Calculated properties

## MgAu2Al intermetallic (P63/mmc)
hybrid DFT (HSE06) results
formation energy: -0.53 eV/atom

## HfPtCu2 intermetallic (P4/mmm)
SevenNet-0 (machine-learned potential) results
formation energy: -0.46 eV/atom

## calcium magnesium sulfide (CaMg2S3) (P-3m1)
PET-MAD-S 1.6 (machine-learned potential) results
formation energy: -1.95 eV/atom

## Ba8Ni3Pt intermetallic (R-3m)
hybrid DFT (HSE06) results
formation energy: -0.16 eV/atom

## WNbS2Se2 (R3m)
SCAN+rVV10 results
formation energy: -0.87 eV/atom

## GaAl2N2Sb (I-4m2)
hybrid DFT (HSE06) results
remark: doubtful: it includes the strain energy of another functional's geometry
formation energy: -0.30 eV/atom

## VZn3 (Pm-3m)
r2SCAN+D3(BJ)-ATM results
formation energy: -0.08 eV/atom

## Ag2AuTeSe3Br (Cm)
PET-OMat-S (machine-learned potential) results
formation energy: -0.13 eV/atom

## Pt4Al3Sn5 intermetallic (P-43m)
DFT-PBEsol results
formation energy: -0.63 eV/atom

## Mg3CdO4 (Pmm2)
r2SCAN+D3(BJ) results
remark: doubtful: it includes the strain energy of another functional's geometry
formation energy: -2.49 eV/atom

## cesium cadmium tin chloride (Cs2CdSnCl6) (Fm-3m)
DFT-PBEsol results
formation energy: -1.54 eV/atom

## ordered W0.5Mo0.5Pt (P4/mmm)
DFT (LDA) results
formation energy: -0.26 eV/atom